formula & space group & case & method & remark & rigid ΔW$_{sep}$ per Cu atom (doped minus pure crystal) [eV] & rigid-block cohesive strength estimated at the separation of maximum traction in r2SCAN [GPa] & relative shift of the maximum traction from the pure-crystal value, estimated at the opening of maximum traction in r2SCAN [%] \\
\hline
elemental ruthenium & P6$_{3}$/mmc & (0001) cleavage through a layer of substitutional Cu on Ru sites, 1 Cu per 4 primitive in-plane unit cells (planar density 3.95 × 10¹⁴ cm⁻²), electrically neutral cell, fracture plane between layers initially 2.13 Å apart & r2SCAN+rVV10 on r2SCAN geometries & not checked against measurements & -1.13 & 37.7 & -10.2 \\